DFT results

r2SCAN+rVV10 predicts that CsB2C4N (C2/c) has a volume per atom of 15 Å³/atom.
DFT (r2SCAN) predicts that the (11-21) surface of Nb2Co3Al (No. 194) has an E_surf of 2.6 J m⁻².
DFT (PBEsol) predicts that Cs3TlLa4Ta4WO21 (No. 6) has a total magnetic moment per atom of 0.0 μ_B/atom.
r2SCAN+rVV10 gives V2O3(SO4)2 (No. 5) a total magnetic moment per atom of 0.0 μ_B/atom.